Compound	Case	Method	Remark	Result
H abstraction from adsorbed cyclo[CH$_2$CH$_2$CH$_2$CH$_2$CH$_2$] giving adsorbed cyclo[CH$_2$CH$_2$CH$_2$CH$_2$CH] and adsorbed H on Al-terminated θ-CuAl$_2$(001)	-	r2SCAN+rVV10//rev-vdW-DF2	the same calculation in rev-vdW-DF2 missed its lab check	activation energy from the adsorbed reactant 1.23 eV; transition-state energy relative to the gas-phase reactant 0.85 eV
the reaction Co(NO)* → Co* + NO* on Al/Co-terminated CoAl(110)	-	r2SCAN+rVV10//rev-vdW-DF2	the same calculation in rev-vdW-DF2 missed its lab check; the energy of spin polarization is rev-vdW-DF2's; the saddle has no imaginary mode on a rigid slab; may be too high, as its change with spin is borrowed; an earlier saddle may be higher; the slab's lower magnetic state isn't used	activation energy from the adsorbed reactant 0.25 eV
CHC(O)CHC(C)O* → CC(O)CHC(C)O* + H* on Mo(111)	-	RPBE//rev-vdW-DF2	-	activation energy from the adsorbed reactant 1.05 eV
the reaction Al(C2H5)* → Al* + C2H5* on Al/Ni-terminated NiAl(110)	-	optB88-vdW//rev-vdW-DF2	the same calculation in rev-vdW-DF2 missed its lab check	activation energy from the adsorbed reactant 1.41 eV
reaction Sc(acac)* → Sc* + acac* on Al/Sc-terminated Al3Sc(111)	acac: acetylacetonate	RPBE//rev-vdW-DF2	an earlier saddle may be higher	activation energy from the adsorbed reactant 2.52 eV
elementary step CH$_2$C(C)C(C)CO* + * → CH$_2$C(C)CC* + CO* on Ru(0001)	-	optB88-vdW//rev-vdW-DF2	the same calculation in rev-vdW-DF2 missed its lab check	activation energy from the adsorbed reactant 0.61 eV
the reaction MoOI4* → MoOI3* + I* on Si-terminated hexagonal MoSi2(10-11)	-	r2SCAN+rVV10//rev-vdW-DF2	the same calculation in rev-vdW-DF2 missed its lab check; the saddle has no imaginary mode on a rigid slab; the saddle is mainly another motion than the bond's breaking; further bonds break past the saddle	activation energy from the adsorbed reactant 0.11 eV; transition-state energy relative to the gas-phase reactant -4.28 eV
SiClOH* → OH* + SiCl* on Ru/Si-terminated RuSi(110) with the CsCl structure	-	rev-vdW-DF2	this method missed its lab check	activation energy from the adsorbed reactant 1.20 eV
the reaction AlH2(N(CH3)3)* → AlH2* + N(CH3)3* on Rh(111)	-	RPBE//rev-vdW-DF2	-	activation energy from the adsorbed reactant 1.04 eV
splitting of chemisorbed SiF$_3$ into adsorbed SiF$_2$ and a fluorine adatom on Si-terminated NiSi$_2$(111)	-	rev-vdW-DF2	this method missed its lab check	activation energy from the adsorbed reactant 1.00 eV
reaction NO* → N* + O* on N-terminated ε-TaN(10-11)	-	RPBE//rev-vdW-DF2	-	activation energy from the adsorbed reactant 0.38 eV
decomposition of chemisorbed or physisorbed HCN to surface-bound CN and H on Co/Si-terminated CoSi$_2$(110)	-	optB88-vdW//rev-vdW-DF2	the same calculation in rev-vdW-DF2 missed its lab check	activation energy from the adsorbed reactant 0.90 eV; transition-state energy relative to the gas-phase reactant -0.48 eV
CH$_3$F* → CH$_3$* + F* on Ir(111)	-	optB88-vdW//rev-vdW-DF2	the same calculation in rev-vdW-DF2 missed its lab check; only an estimate, as no saddle converged	activation energy from the adsorbed reactant 1.09 eV; transition-state energy relative to the gas-phase reactant 0.81 eV
the reaction SiH2F2* → SiH2F* + F* on Si-terminated Mo3Si(110)	-	optB88-vdW//rev-vdW-DF2	the same calculation in rev-vdW-DF2 missed its lab check	activation energy from the adsorbed reactant 0.72 eV; transition-state energy relative to the gas-phase reactant -0.62 eV
bond scission in CH$_2$C* to give CH$_2$* and a carbon adatom on the Si-terminated PtSi(011) facet (axes ordered b < a < c)	-	optB88-vdW//rev-vdW-DF2	the same calculation in rev-vdW-DF2 missed its lab check; the surface itself rearranges	activation energy from the adsorbed reactant 2.50 eV
the reaction WOCl2* → WOCl* + Cl* on W(110)	-	rev-vdW-DF2	this method missed its lab check	activation energy from the adsorbed reactant 0.23 eV
NiSi(010) surface step SiF$_4$(ad) → SiF$_3$(ad) + F(ad) (Ni/Si-terminated, cell edges b < a < c)	-	optB88-vdW//rev-vdW-DF2	the same calculation in rev-vdW-DF2 missed its lab check	activation energy from the adsorbed reactant 0.73 eV; transition-state energy relative to the gas-phase reactant 0.46 eV
cyclo[CH(SiI$_2$)CHCHCHCH](ads) → Cp(ads) + SiI$_2$(ads) on the Si-terminated (111) surface of C54-TiSi$_2$	-	rev-vdW-DF2	this method missed its lab check	activation energy from the adsorbed reactant 0.37 eV
the reaction SiF3I* → SiF2I* + F* on Si-terminated MnP-type RhSi(011) (axes b < a < c)	-	rev-vdW-DF2	this method missed its lab check; further bonds break past the saddle	activation energy from the adsorbed reactant 0.64 eV; transition-state energy relative to the gas-phase reactant 0.19 eV
elementary step Nb(cyclo[CCHCHCHCH])* → Nb* + cyclo[CCHCHCHCH]* over NbSi$_2$(10$\bar{1}$2) with Si termination	-	optB88-vdW//rev-vdW-DF2	the same calculation in rev-vdW-DF2 missed its lab check; the surface itself rearranges; a much lower path may exist; DFT didn't follow the whole path; the saddle is mainly another motion than the bond's breaking	activation energy from the adsorbed reactant 2.73 eV
the reaction SiHN(C(CH3)(NCH3))(CH3)* → SiN(C(CH3)(NCH3))(CH3)* + H* on Cu(111)	-	optB88-vdW//rev-vdW-DF2	the same calculation in rev-vdW-DF2 missed its lab check	activation energy from the adsorbed reactant 0.51 eV
elementary step TiH(NH$_2$)* → TiH* + NH$_2$* on TiN(100) with mixed N/Ti termination	-	RPBE//rev-vdW-DF2	-	activation energy from the adsorbed reactant 2.00 eV
elementary step AlH(CH$_3$)F* → AlHF* + CH$_3$* on Al-terminated γ-phase TiAl(110)	-	optB88-vdW//rev-vdW-DF2	the same calculation in rev-vdW-DF2 missed its lab check	activation energy from the adsorbed reactant 0.81 eV; transition-state energy relative to the gas-phase reactant -1.00 eV
elementary step MoO$_2$(NH$_2$)Br* → MoO$_2$Br* + NH$_2$* on the Mo/N termination of β-Mo$_2$N(001)	-	RPBE//rev-vdW-DF2	-	activation energy from the adsorbed reactant 0.90 eV